When a Th$_2$Ir$_2$Pt$_4$Ga(0001) slab (R-3m) is calculated with RPBE, the adsorption energy of H by RPBE is -0.51 eV, the adsorption energy of CH3 by RPBE is 0.45 eV and the adsorption energy of H less that of CH3 by RPBE is -0.96 eV.

We ran DFT-r2SCAN on beta-YAl3 (R-3m) (elements: metals) and found that its energy of the cheapest swap of two unlike atoms is 3.24 eV.

We ran RPBE on the (011) surface of FeCoSi2 (P21/m) and found that its adsorption energy of H by RPBE is -0.20 eV, its adsorption energy of Cl by RPBE is -1.07 eV and its adsorption energy of H less that of Cl by RPBE is 0.88 eV.

We ran DFT-r2SCAN on ZnBeS2 (I-42d) and found that its density-of-states mass of the electrons is 0.43 mₑ, its density-of-states mass of the holes is 1.40 mₑ, its electrons' least distance to the next band, among the states near their edge is 0.58 eV, its electron mass in the lightest direction is 0.33 mₑ, its electron mass in the heaviest direction is 0.81 mₑ and its distance from the electrons' edge to the other spin's is 0.00 eV.

We ran a search for surface states (r2SCAN) on CuBe$_2$AlTe$_3$Se (P1) (remark: may differ on a face or cut of like energy) and found that its calculated semilocal surface band gap is 1.26 eV.

When Co$_2$Ir (P-3m1) is calculated with DFT-r2SCAN, the largest atomic moment is 2.02 μB, the magnetisation is 0.00 T, the size of the spin polarisation at Fermi level is 0.00 % and the lead of parallel spins over the best other order is -11 meV per magnetic atom.

We ran DFT-r2SCAN on Ba$_3$Sr$_2$Sc$_4$NbO$_{13}$ (P4/mmm) and found that its volume is 14.6 Å³/atom.

We ran DFT-r2SCAN on a Be$_8$BCl$_3$F$_{16}$(11-22) slab (P6/m) and found that its surface energy is 0.41 J/m2.

We ran DFT-r2SCAN on Nb$_{16}$Co$_{15}$Ge$_{16}$ (Pmm2) and found that its magnetic moment is 0.00 μB/atom.

We ran DFT-r2SCAN on BaZr$_6$Sn (Cmcm) and found that its surface energy of the lowest termination of the easiest face is 0.21 J/m² and its work function of the lowest termination of the easiest face is 1.96 eV.

We ran r2SCAN+U+rVV10 on a TiO(NO$_3$)$_2$(0001) slab (P3$_1$) (remark: perhaps lowered by a distortion) and found that its surface energy is 0.40 J/m2.

When Pb2CrTaO6 (R-3) is calculated with DFT-r2SCAN, the volume is 12.5 Å³/atom.

We ran DFT-r2SCAN on a C14 HfAl$_2$(0001) slab and found that its surface energy is 1.72 J/m2.

When CsBC$_8$ (P6$_3$/mmc) is calculated with DFT-r2SCAN, the density is 2.61 g/cm³, the energy above competing phases is 14 meV/atom, the cohesive energy is 6.90 eV/atom and the states at Fermi level is 0.01 per eV per atom.

When CsZr6B3Te6 (P-31m) is calculated with r2SCAN+rVV10, the volume is 27.7 Å³/atom.

When the (100) surface of Ba15Sr8EuAs16 (P1) is calculated with DFT-r2SCAN, the surface energy is 0.42 J/m2.

When CaHg$_2$Cd$_2$O$_4$(OH)Cl (C2/m) is calculated with HSE06+D3, the volume is 16.1 Å³/atom.

When Ca$_{14}$Ac$_7$P$_6$NI$_{28}$ (P3) is calculated with DFT-r2SCAN, the magnetic moment is 0.00 μB/atom.

We ran r2SCAN+rVV10 on KPtGa2 (P21/c) and found that its magnetic moment is 0.00 μB/atom.

When Pd$_3$AuNb$_2$Te$_{12}$ (C2/m) is calculated with r2SCAN+rVV10, the density is 7.67 g/cm³, the energy above competing phases is 38 meV/atom, the cohesive energy is 3.72 eV/atom and the states at Fermi level is 0.19 per eV per atom.

When La$_2$Pb$_5$Sn$_3$ (P4/mmm) is calculated with DFT-r2SCAN, the volume is 29.7 Å³/atom.

When a Sr$_2$Bi$_3$O$_6$(0 1 0) slab (Imm2) (slab: large) is calculated with the study of adsorption in HSE06+D4 (starting from r2SCAN's structures), the adsorption energy of H by HSE06+D4 is -0.64 eV.

When the (0001) surface of ZnWN2 (P63/mmc) is calculated with DFT-r2SCAN, the surface energy is 1.51 J/m2.

When CrCoB (Pnma) is calculated with DFT-r2SCAN, the bulk modulus is 222 GPa.

When a Cu$_{24}$Al$_7$Sb(2 1 1) slab (Pm-3m) is calculated with DFT-r2SCAN, the surface energy is 1.51 J/m2.

When Ru$_4$Si$_3$ (Pnma) is calculated with DFT-r2SCAN, the bulk modulus is 254 GPa.

We ran DFT-r2SCAN on the (211) surface of half-Heusler LiMgSb (F-43m) and found that its surface energy is 0.71 J/m2.

We ran DFT-r2SCAN on GdAl$_{34}$BN$_{36}$ (P3m1) (remark: the magnetic order is undecided) and found that its magnetic moment is 0.10 μB/atom.

When HoGaO$_3$ (Ia-3) is calculated with DFT-HSE06 (remark: 4f levels left out), the calculated least direct gap is 5.25 eV.

When SrGeN$_2$ (P2$_1$2$_1$2$_1$) is calculated with an optimally tuned hybrid (PBE-based, with a spin-orbit correction), the calculated excess of the least direct gap over the band gap, by the optimally tuned hybrid is 0.00 eV.

We ran r2SCAN+rVV10 on K2HgTe (Fm-3m) (elements: metals) and found that its energy of the cheapest swap of two unlike atoms is 0.83 eV.

We ran DFT-HSE06 on Sr9Sb2Te6 (P-4m2) and found that its calculated band gap is 1.02 eV.